h-boron nitride (#194), interstitial sodium, using elemental reference phases for the atomic chemical potentials by r2SCAN+rVV10 with HSE06 band edges (remark: a lower state may be missing; not checked against measurements) -> formation energy with Fermi level in mid gap 0.77 eV, most stable charge with Fermi level in mid gap 1 e
the gas-phase abstraction Ir(EtCp)(chd) + CH3 → Ir(cyclo[CH2CHCHCHCHCH])(EtCp) + CH4, chd: 1,3-cyclohexadiene by ωB97M-V//ωB97X-D3(BJ) -> Eckart tunneling factor at the highest transition state (100 °C) 6.5, Eckart tunneling factor at the highest transition state (200 °C) 3, Eckart tunneling factor at the highest transition state (300 °C) 2.1, Eckart tunneling factor at the highest transition state (400 °C) 1.7
individual W atom on the (100) surface of Cu by transition-state theory on r2SCAN+rVV10 (remark: this method missed its lab check on barriers; functionals disagree on its spin) -> rate per path of hopping in the easiest direction (25 °C) 14 s⁻¹, rate per path of hopping in the easiest direction (100 °C) 2600 s⁻¹, rate per path of hopping in the easiest direction (250 °C) 960000 s⁻¹, rate per path of hopping in the easiest direction (400 °C) 2.6e+07 s⁻¹
gas-phase reaction SiCl3N(C(CH3)(NCH(CH3)2))(CH(CH3)2) → SiCl3NHCH(CH3)2 + CH3CH(CH3)NCCH2 by CCSD(T)//PBE0-D3(BJ) (remark: not checked against measurements) -> reaction enthalpy at 298 K 139.7 kJ/mol
InGaZnO₄ (amorphous, low density, 4.75 g/cm³), O atom (bonded to 1 In and 2 Ga; 2.09 Å from the defect) at an O vacancy (charge +2; the missing O was bonded to 2 In, 1 Ga and 1 Zn; nearest metals Ga at 2.1 Å, In at 2.2 Å, In at 2.7 Å, Zn at 2.9 Å and Ga at 3.1 Å) by r²SCAN (remark: such values missed their lab check; a learned potential made the glass; includes a lasting rearrangement of the glass) -> quadrupole coupling C_Q of ¹⁷O 5.11 MHz, field-gradient asymmetry η 0.80
N3≡Ga• dangling bond near the SiO₂/GaN polar-face interfaces, 0.7 Å into the GaN from interface 1, the Ga face, (0001), of GaN against SiO2, total charge 0, reaction: Ga• + H2O → Ga-OH + H by HISS (remark: one path at one site in one model; the dangling bond's spin starts on another atom; the released atom ends up bonded, not free; not checked against measurements) -> energy of the initial state relative to the neutral dangling bond alone and H2O in the gas -1.45 eV
gas-phase reaction Cu(nacnac)(CO) → Cu(nacnac) + CO, nacnac: N,N'-dimethyl-2,4-pentanediiminato by a collision-limit estimate on r2SCAN-D4//PBE0-D3(BJ) (remark: not checked against measurements) -> log10 of an upper bound on the high-pressure rate constant in s⁻¹ (200 °C) -1.8, log10 of an upper bound on the high-pressure rate constant in s⁻¹ (300 °C) 1.6, log10 of an upper bound on the high-pressure rate constant in s⁻¹ (400 °C) 4.0
cleavage of the BH(OH)–H bond in gas-phase BH₂(OH) by ωB97M-V//ωB97X-D3(BJ) (remark: not checked against measurements) -> bond dissociation energy at 0 K 4.46 eV
substitutional F at the O site in a-InGaZnO with In:Ga:Zn = 1:2:1, at an O site with original Ga–O bond lengths of 1.88, 1.93 and 1.98 Å by r²SCAN (remark: a learned potential made the glass; not checked against measurements; one site in one model) -> reaction energy of filling the O vacancy (negative if favourable) (from ½F2, charge 0 when empty and +1 when filled, Fermi level at the conduction band minimum) -5.16 eV, reaction energy of filling the O vacancy (negative if favourable) (from ½F2, charge +2 when empty and +1 when filled, Fermi level at the conduction band minimum) -4.27 eV
In₂O₃ in the amorphous state, In atom (bonded to 6 O; to 5 O without the defect; 3.65 Å from the defect) at an O vacancy holding two H (charge 0; as two H on metals; the missing O was bonded to 4 In; nearest metals In at 1.8 Å, In at 2.4 Å, In at 2.5 Å, In at 3.1 Å and In at 3.7 Å) by HSE06 on r2SCAN geometries (remark: such values missed their lab check, which had only other elements; a learned potential made the glass) -> quadrupole coupling C_Q of ¹¹⁵In -323 MHz
Cu native-oxide surrogate, Cu₂O(100) with 5.6 bridging OH per square nanometer, reaction [C4H9S]* + MoCl5 → Cl* + [C4H9S]MoCl4 at a full inhibitor layer of butanethiol (bound by BuSH + OH* → C4H9S* + H2O; 5.6 per nm²), less one molecule per cell,, slab cell with a surface area of 1.43 nm² by rev-vdW-DF2//r2SCAN+rVV10 (remark: not checked against measurements; from a constrained structure, not a true saddle; the products lie above the transition state) -> transition-state energy (relative to the separated reactants) 0.38 eV
Al(CH₃)₃ on Al-precovered (14.9 nm⁻²), Al-terminated RuAl(100), lateral cell area: 1.07 nm² by rev-vdW-DF2 (remark: an adsorbed state may be short-lived; the layer is metastable) -> net Bader charge on the adsorbate -0.14 e, work function change on adsorption 0.22 eV, highest harmonic wavenumber of the adsorbate 3004 cm-1
amorphous Al₂O₃ sandwiched between Mo(110) electrodes with 6.2 additional O atoms/nm², O atom (bonded to 2 Al at 1.70 to 1.85 Å and 1 Mg at 1.98 Å; bonded to the added Mg; 3.3 Å into the amorphous Al2O3 from the electrode's outer plane) at Mg on Al's site (2.5 Å into the amorphous Al2O3 from the electrode's outer plane) in a stack by r2SCAN ΔSCF (remark: atoms' shifts narrowly missed their lab check; one small model of the interface; the stack has a lower, rebuilt form; the oxide's binding energies are probably too high) -> core-level O 1s binding energy (from the Fermi level, calibrated to one measured line) 530.53 eV
Ta-doped Σ11 (113)[1-10] symmetric tilt grain boundary in bcc Mo, area per solute atom of 0.99 nm² by RPBE (remark: only its sign in r2SCAN was checked against measurements) -> Rice-Wang change in the work of separation per solute atom (negative if embrittling) (solute at its most stable site on either fracture surface) 0.46 eV
amorphous In-Zn-O with In:Zn = 2:1, O atom (bonded to 4 In at 2.07 to 2.30 Å), no defects, quench #1 by r²SCAN (remark: such values missed their lab check; a learned potential made the glass) -> quadrupole coupling C_Q of ¹⁷O -1.65 MHz, field-gradient asymmetry η 0.50
amorphous In-Ga-Zn-O (In:Ga:Zn = 5:1:6), Ga atom (bonded to 4 O; 3.98 Å from the defect) at interstitial H (charge -1; as a hydroxyl; nearest metals Zn at 2.4 Å, In at 2.6 Å, In at 2.8 Å, In at 2.9 Å and In at 3.1 Å) by LAK on r2SCAN geometries (remark: such values missed their lab check; a learned potential made the glass; metals trap two of the electrons, and in HSE06 such forms are almost never as stable as charge +1; includes a lasting rearrangement of the glass) -> quadrupole coupling C_Q of ⁷¹Ga -14.1 MHz
[TiO(H₂PO₄)(H₂O)₄]⁺ in aqueous solution, distorted octahedral, singlet, ligand bound by 1 phosphoryl O, protonated at phosphoryl O ×2; ligand, in any protonation state: phosphate by B3LYP-D4/C-PCM with no outer waters -> highest harmonic wavenumber 3828 cm-1
oxidative addition reaction MoCl₄ + N₂H₄ → Mo(NH₂)₂Cl₄ in the gas phase by transition-state theory with Eckart tunneling on ωB97M-V//ωB97X-D3(BJ) (remark: this method missed its lab check on rates; needs a change of spin, so may be far slower; may be far slower at low pressure) -> log10 of the rate constant in cm³ molecule⁻¹ s⁻¹ (100 °C, triplet path, high-pressure limit) -24.1, log10 of the rate constant in cm³ molecule⁻¹ s⁻¹ (200 °C, triplet path, high-pressure limit) -22.0, log10 of the rate constant in cm³ molecule⁻¹ s⁻¹ (300 °C, triplet path, high-pressure limit) -20.6, log10 of the rate constant in cm³ molecule⁻¹ s⁻¹ (400 °C, triplet path, high-pressure limit) -19.6
the gas-phase reaction In(NEt2)3 → In(NHEt)(NEt2)2 + C2H4 by transition-state theory on ωB97M(2)//PBE0-D3(BJ) (remark: not checked against measurements) -> log10 of the high-pressure rate constant in s⁻¹ (200 °C) -15.0, log10 of the high-pressure rate constant in s⁻¹ (300 °C) -10.0, log10 of the high-pressure rate constant in s⁻¹ (400 °C) -6.5
Ru(0001) with a quarter monolayer of Cl by RPBE (remark: the added element's arrangement is assumed) -> work function 4.8 eV
amorphous In-Ga-Zn-O (In:Ga:Zn = 4:2:3), In atom (neighbours O at 2.04, 2.05, 2.07 and 2.08 Å; nearest metal Ga at 3.27 Å; 4.55 Å from the defect) at an O vacancy (charge +1; the missing O was bonded to 1 In, 1 Ga and 2 Zn; nearest metals Ga at 1.7 Å, Zn at 2.1 Å, Zn at 2.2 Å, In at 2.4 Å and Zn at 3.5 Å) by LAK on r2SCAN geometries (remark: a learned potential made the glass; this form is never the stable one in HSE06) -> net s spin on the atom (in its PAW sphere) 0.003 electrons, net p spin on the atom (in its PAW sphere) 0.003 electrons, net d spin on the atom (in its PAW sphere) 0.000 electrons
amorphous In-Ga-Zn-O (In:Ga:Zn = 1:1:2), O atom (bonded to 1 In and 2 Ga; 2.63 Å from the defect) at an O vacancy holding one H (charge -1; as H on metal; the missing O was bonded to 1 Ga and 2 Zn; nearest metals Zn at 1.6 Å, Zn at 1.9 Å, Ga at 2.0 Å, Zn at 2.9 Å and Ga at 3.3 Å) by r²SCAN (remark: such values missed their lab check; a learned potential made the glass; it may ionize in a larger cell; metals trap two of the electrons, and in HSE06 such forms are almost never as stable as charge +1) -> quadrupole coupling C_Q of ¹⁷O 5.04 MHz, field-gradient asymmetry η 0.83
an isolated pair of neutral V and Ba atoms, lowest electronic state found by scalar-relativistic r2SCAN -> highest occupied orbital energy (2.2 Å apart) -2.99 eV, highest occupied orbital energy (2.4 Å apart) -2.94 eV
α-cristobalite SiO2(101) with 4.9 single silanols per nm², N atom (in C8H24N4Ta; bonded to 2 C and Ta; accepting an H bond from O; one of 4 alike) of the adsorbed product of the step O-H* + Ta(NMe2)5 → O-Ta(NMe2)4* + HNMe2, coverage 0.61 per nm² by PBEsol ΔSCF on r2SCAN+rVV10 geometries (remark: its lab check passed, but had no case like this; the product may have lower forms) -> core-level N 1s binding energy (from the vacuum level of the adsorbate-free surface, calibrated to one measured line) 403.70 eV
Ga₀.₇₅Sc₀.₂₅N (wurtzite), Lu content 8.33% of cation sites, zero stress, one Ga₃₂Sc₁₂Lu₄N₄₈ special quasirandom structure (SQS) by LDA (remark: the same calculation in HSE06 missed its lab check) -> calculated band gap (counting any defect levels) 2.5 eV
porous organosilicate glass (SiCOH) with a CH3:Si ratio of 2:3 (Si₂₇C₁₈O₄₅H₅₄ model), reaction Si-O + H2O → Si-OH + H-O of one molecule with one Si-O bond, one representative site, d(Si–O) = 1.63 Å, ∠Si–O–Si = 133°, attacked Si bound to 3 O + 1 C, leaving O to 2 Si by r2SCAN on r2SCAN+rVV10 geometries (remark: barely checked against measurements; the glass is a bond-switching model; probably about 0.2 eV too low, to judge by coupled cluster on molecules) -> transition-state energy (relative to the free gas and the empty glass) 1.60 eV, activation barrier (from the molecule's lowest state beside the bond) 1.81 eV
gas-phase reaction Ge(SiCl3)Cl3 → GeCl3 + SiCl3 by a collision-limit estimate on r2SCAN-D4//PBE0-D3(BJ) (remark: not checked against measurements) -> log10 of an upper bound on the high-pressure rate constant in s⁻¹ (200 °C) -8.6, log10 of an upper bound on the high-pressure rate constant in s⁻¹ (300 °C) -3.6, log10 of an upper bound on the high-pressure rate constant in s⁻¹ (400 °C) -0.1
sapphire (aluminum oxide), vacancy on the aluminum sublattice adjacent to fluorine at the oxygen position, charge 0, spin 1, about C1 symmetry, nucleus: Al with 6 O at 1.82 to 1.98 Å, 1.93 Å from the atom with the most spin by HSE06 (remark: the isotropic part lacks core polarization) -> principal ²⁷Al hyperfine value (smallest in size) -11.0 MHz, principal ²⁷Al hyperfine value (middle in size) -12.8 MHz, principal ²⁷Al hyperfine value (largest in size) -13.1 MHz
Ge (Fd-3m), Ga on Ge's site at the 90° Shockley partial, Burgers vector 1/6⟨112⟩, line along ⟨110⟩, glide plane (111), core structure: glide set, with the double-period reconstruction, one defect per 16.1 Å of line by HSE06 on r2SCAN geometries (remark: the same calculation in r2SCAN missed its lab check in Si; an electronic state is unsure) -> binding energy to the dislocation (positive if they attract, Fermi level 0.04 eV above the valence band) 0.28 eV, binding energy to the dislocation (positive if they attract, Fermi level 0.61 eV above the valence band) 0.28 eV
tetragonal (P42/nmc) Hf0.5Zr0.5O2 with uncompensated vacancies on 1.56% of the O sites, clamped to the polar phase's (111) plane at 0% biaxial strain, in its own lowest orientation, one quasi-random Hf16Zr16O63 cell by LDA (remark: not checked against measurements) -> mean optical permittivity 5.64
solid Sn(Me)Cl3, molecular crystal, space group Pna21 by rev-vdW-DF2 (remark: this method missed its lab check on differences between like compounds; melting and decomposition are ignored; this method overstates metal-organics' vapor pressures, on average over tenfold; this functional's sublimation energies depend on the pseudopotentials) -> log10 of the vapor pressure in Pa (-25 °C) 0.2, log10 of the vapor pressure in Pa (25 °C) 2.6, log10 of the vapor pressure in Pa (75 °C) 4.3, sublimation temperature at a vapor pressure of 1 Torr 287 K
Cu atom inserted into amorphous ZnSnO₃, q = +2 e, averaged over the simulation cells by DD-PBE0 on r2SCAN geometries (remark: not checked against measurements; a learned potential made the glass) -> barrier to migrate 10 Å from its lowest site 1.89 eV